First-principles data

monoclinic MnTcF<sub>6</sub> [P2/c], element: Mn; r²SCAN+U+V; mean U by linear response in r2SCAN 6.15 eV; mean V to the ligands by linear response in r2SCAN 1.41 eV
orthorhombic FeOCl [Pmmn], element: Fe; r²SCAN+U+V; mean U by linear response in r2SCAN 4.77 eV; mean V to the ligands by linear response in r2SCAN 0.58 eV
Co3F8 [P-1], element: Co; r²SCAN+U+V; mean U by linear response in r2SCAN 5.70 eV; mean V to the ligands by linear response in r2SCAN 0.92 eV
VTcCl6 [P-31c], element: V; r²SCAN+U+V; mean U by linear response in r2SCAN 5.53 eV; mean V to the ligands by linear response in r2SCAN 0.53 eV
WMoF6 [P4/mmm], element: W; r²SCAN+U+V; mean U by linear response in r2SCAN 3.65 eV; mean V to the ligands by linear response in r2SCAN 1.37 eV
orthorhombic CsNiWCl<sub>6</sub> [Pmma], element: W; r²SCAN+U+V; mean U by linear response in r2SCAN 2.83 eV; mean V to the ligands by linear response in r2SCAN 0.24 eV
CuMnF4 [P1], element: Cu; r²SCAN+U+V; mean U by linear response in r2SCAN 6.30 eV; mean V to the ligands by linear response in r2SCAN 0.89 eV
orthorhombic KNiCl<sub>3</sub> [Pnma], element: Ni; r²SCAN+U+V; mean U by linear response in r2SCAN 5.63 eV; mean V to the ligands by linear response in r2SCAN 0.26 eV